DFT results

GGA-PBE run on Mg2CdZn2O5 [R3m], R3m order with 10% unlike pairs finished: energy relative to the R3m order with 40% unlike pairs = -0.274 meV/atom